Calculated properties

intermetallic Zr2CrTiMn2 (space group Cmcm) by PBEsol -> mean bond length at the Ti site for 12-fold coordination 2.736 Å
ruthenium aluminum silicide (Ru2AlSi) (space group P4/mmm), (110) face, 6.2 Å thin film by LDA (remark: doubtful) -> average DOS within approximately ±0.2 eV of the Fermi level 0.718 states/eV per atom